1. K2TeOF4 in No. 63: hybrid DFT (HSE06) computed band gap 6.46 eV
2. BaZnO2 (barium zinc oxide) in No. 152: DD-r2SCANH with spin-orbit coupling computed band gap 5.03 eV
3. Hg3Te2F2 in No. 199: DD-r2SCANH with spin-orbit coupling computed band gap 2.86 eV
4. (NO2)NO2Cl2F4 in P1: PBE+D3 computed band gap 1.96 eV